Simulation summary

a free-standing (110) film of 3 cation layers cut from non-polar orthorhombic (Pbcn) HfO2, indexed on a 4.9 × 5.7 × 5.2 Å cell, bare by r²SCAN+rVV10 (remark: not checked against measurements) => mean cation–O bond length for 2-coordinate O at the surface 1.98 Å, average Bader charge of 2-fold coordinated surface O -1.25 e, mean cation–O bond length for 3-coordinate O at the surface 2.08 Å, average Bader charge of 3-fold coordinated surface O -1.34 e
free-standing (010) slab of monoclinic (P21/c) ZrO₂ with 6 cation layers, pristine surfaces, ε_biaxial = -3% by r²SCAN+rVV10 (remark: not checked against measurements) => mean cation–O bond length for 2-coordinate O at the surface 1.97 Å, average Bader charge of 2-fold coordinated surface O -1.23 e, mean cation–O bond length for 4-coordinate O at the surface 2.21 Å, average Bader charge of 4-fold coordinated surface O -1.37 e
unsupported 6-cation-layer Hf₀.₅Zr₀.₅O₂ (110) slab cleaved from the tetragonal P42/nmc phase, indexed on a 3.6 × 3.6 × 5.2 Å cell, Hf and Zr in alternate planes, at +3% biaxial strain, bare, held to its symmetry by r²SCAN+rVV10 (remark: not checked against measurements; keeps its phase only while its symmetry is held) => mean cation–O bond length for 2-coordinate O at the surface 2.07 Å, average Bader charge of 2-fold coordinated surface O -1.28 e, mean cation–O bond length for 3-coordinate O at the surface 2.20 Å, average Bader charge of 3-fold coordinated surface O -1.35 e
suspended 3-cation-layer-thick TiO₂ membrane cut parallel to the (112) plane of anatase (I41/amd), without adsorbed species by r²SCAN+rVV10 (remark: not checked against measurements) => mean cation–O bond length for 2-coordinate O at the surface 1.84 Å, average Bader charge of 2-fold coordinated surface O -1.07 e, mean cation–O bond length for 3-coordinate O at the surface 1.95 Å, average Bader charge of 3-fold coordinated surface O -1.15 e